First-principles data

compound & case & method & remark & result \\
\hline
Hacac* → acac* + H* on the Ru(10$\bar{1}$5) surface & Hacac: acetylacetone (enol), acac: acetylacetonate & r2SCAN+rVV10//rev-vdW-DF2 & the same calculation in rev-vdW-DF2 missed its lab check & E$_{a}$ from the adsorbed reactant 0.71 eV; E$_{a}$,app (from the gas-phase reactant) -2.16 eV \\
N atom transfer from adsorbed CH$_{3}$N to the Al-terminated Al$_{3}$Ti(110) surface, leaving CH$_{3}$* & - & rev-vdW-DF2 & this method missed its lab check & E$_{a}$ from the adsorbed reactant 1.82 eV \\